{"formula": "Ga3 La4 Sn1", "sg": "Pmm2", "xc": "r2SCAN meta-GGA", "a [Å]": 4.302, "unit-cell edge length b [Å]": 4.676, "cell parameter along the c axis [Å]": 11.65}
{"formula": "Co7 Ta6", "sg": "R-3m", "xc": "r2SCAN meta-GGA", "a [Å]": 4.825, "cell parameter along the c axis [Å]": 25.94, "density ρ [g cm⁻³]": 14.27, "mean NN distance [Å]": 2.500, "closest atom–atom distance [Å]": 2.383}
{"formula": "MgZnGa4O8", "sg": "C2/m", "case": "Si substituting for Ga (4-fold site), 1 in 8", "xc": "r2SCAN meta-GGA", "a [Å]": 10.12, "unit-cell edge length b [Å]": 5.908, "cell parameter along the c axis [Å]": 5.850, "mean distance between the dopant and its 4 nearest neighbours [Å]": 1.678, "relative change in volume per atom [%]": 0.454}
{"formula": "F6 Li1 Rb1 Si1", "sg": "P312", "xc": "HSE06 hybrid DFT", "a [Å]": 5.079, "cell parameter along the c axis [Å]": 6.015}